Computed values

## (001)-oriented FeAl surface in Imma, film thickness 12.2 Å
DFT-r2SCAN results
γ_surf: 1.70 J m-2

## (010)-oriented ordered ZnS0.25Se0.75 surface in Cm, film thickness 5.9 Å
DFT-HSE06 results
γ_surf: 0.41 J m-2